Simulation summary

Calculations on the surface reaction CH<sub>3</sub>NCH_ads → CH<sub>3</sub>NC_ads + H_ads on CoSi(100), Co/Si termination with optB88-vdW//rev-vdW-DF2 (remark: not checked against measurements) yield a reaction energy (each species adsorbed separately) of 0.32 eV.

Calculations on the production of SH⁻ plus In(SH)<sub>2</sub> by dissociative attachment of a free electron to vapor-phase In(SH)<sub>3</sub> with ωB97M-V//ωB97X-D3(BJ) (remark: not checked against measurements) yield a thermochemical threshold energy at 0 K of 0.82 eV.

With rev-vdW-DF2, we obtain for an antiparallel bilayer of HfSe2 midway between AbC AcB and AbC BaC stacking (at +2% biaxial strain, sites lettered from the bottom, anions in capitals) (remark: not checked against measurements; sensitive to the choice of valence shells) an energy relative to AbC AcB stacking of 13.64 meV per unit cell and an interlayer spacing between the facing atomic planes of 3.206 Å.

Calculations on Ge at the (10-11)[1-210] symmetric tilt grain boundary in hcp Ru (one solute atom per 0.66 nm²) with r2SCAN meta-GGA (remark: not checked against measurements) yield a free-surface segregation energy from a substitutional site in bulk Ru (negative if bound) (solute left where the cleavage finds it) of -1.98 eV.

Calculations on the Σ21 (111) twist grain boundary in diamond-cubic Ge with r2SCAN meta-GGA (remark: from thin grains and few k-points, so it can be tenths of an eV off) yield a highest occupied level relative to the bulk valence band maximum of -0.03 eV and a lowest empty level relative to the bulk conduction band minimum of -0.06 eV.

With RPBE at r2SCAN's lattice, we obtain for C on Si's site next to P on Si's site in α-quartz SiO2 [P3221] (charge +1, C1 symmetry, local vibrational mode: the 3rd highest of 4, mainly a stretch of O-P) (remark: its lab check passed, but had no case like this) a harmonic wavenumber of 1259 cm-1.

Calculations on the reaction RhCl(CO)2(g) + 1/6 Al(CH3)3(g) → Rh(s) + 1/6 AlCl3(g) + 1/2 CH3Cl(g) + 2 CO(g) with rev-vdW-DF2 (remark: this method missed its lab check, putting depositions too far uphill) yield an electronic reaction energy of 0.05 eV, a reaction free energy with each gas at 1 bar (200 °C) of -0.84 eV, a reaction free energy with each gas at 1 bar (300 °C) of -1.01 eV and a reaction free energy with each gas at 1 bar (400 °C) of -1.17 eV.

Calculations on an m-Hf<sub>0.5</sub>Zr<sub>0.5</sub>O<sub>2</sub> (010) slab in vacuum (P21/c, 6 cation layers) (Hf/Zr alternating plane by plane, ε<sub>xx</sub> = ε<sub>yy</sub> = -1.5%, unpassivated) with one-shot HSE06 on r2SCAN+rVV10 orbitals and geometries (remark: not checked against measurements; the k-mesh can miss a band edge) yield an ionisation energy (face with the higher vacuum level) of 9.11 eV, an ionisation energy (face with the lower vacuum level) of 9.08 eV, an electron affinity (face with the higher vacuum level) of 3.76 eV, an electron affinity (face with the lower vacuum level) of 3.73 eV and a theoretical band gap (counting any surface states) of 5.35 eV.

With vdW-DF2, we obtain for As(NMe2)3 adsorbed on bare Cu(111) (coverage 1.14 per nm², intact) (remark: the same calculation in r2SCAN+rVV10 missed its lab check) an adsorption energy (negative if bound) of -0.67 eV.

With ωB97X-D3(BJ), we obtain for gaseous NiI2⁻ (doublet, anion of: nickel diiodide) a harmonic wavenumber (mode 1 of 4 in ascending order) of 72 cm-1, a harmonic wavenumber (mode 2 of 4 in ascending order) of 77 cm-1, a harmonic wavenumber (mode 3 of 4 in ascending order) of 139 cm-1 and a harmonic wavenumber (mode 4 of 4 in ascending order) of 301 cm-1.

With r2SCAN + T-matrix and Boltzmann transport, we obtain for gold substituting for aluminum (Au<sub>Al</sub>) in corundum (alumina) (defects of charge +2 at 1×10²⁰ cm⁻³, no scattering by free electrons or holes, mean over crystal directions) (remark: this method missed its lab check on dopants that give free carriers; the defect's scattering is probably a little low; may not be converged in the phonon mesh) a lattice thermal conductivity at 200 K of 37.0 W/(m K), a lattice thermal conductivity at 400 K of 19.3 W/(m K) and a lattice thermal conductivity at 600 K of 13.7 W/(m K).

Calculations on the reaction SiHF* → SiF* + H* on Ni-terminated δ-Ni2Si(100) (axes b < a < c) with harmonic transition-state theory on r2SCAN+rVV10//rev-vdW-DF2 (remark: the same calculation in rev-vdW-DF2 missed its lab check on barriers) yield a log10 of the forward rate constant in s⁻¹ (200 °C) of 9.6, a log10 of the forward rate constant in s⁻¹ (300 °C) of 10.4, a log10 of the forward rate constant in s⁻¹ (400 °C) of 10.9 and a log10 of the backward rate constant in s⁻¹ (300 °C, per site at unit coverages) of 13.1.